Computed values

Cl at the O position in trigonal SrRu2O6 (P-31m) (1 in 18) was studied in HSE (remark: doubtful: it includes the strain energy of another functional's geometry), where its substitution energy E_sub equals -3.5 eV.
Within GGA-PBEsol, O at the N position in rhombohedral Nb5C4N (R-3m) (1 in 4) (remark: doubtful) is found to have a substitution energy E_sub of -1.5 eV.